First-principles data

formula	symmetry	theory	remark	magnetization M [Bohr magnetons per atom]	expt.
Co-Fe compound CoFe	Cmmm, no. 65	LAK	-	2.3	CoFe (Pm-3m): saturation moment per atom = 2.4 μB (nearly complete atomic order)
NaHgCrF6	P42nm	PBE+U	-	0.3	-
Mn-Zn compound MnZn	Pm-3m, no. 221	r2SCAN meta-GGA	not the ground state	1.8	-
cesium chromium manganese fluoride (Cs2CrMnF10)	Pmc2_1, no. 26	r2SCAN meta-GGA	-	0.0	-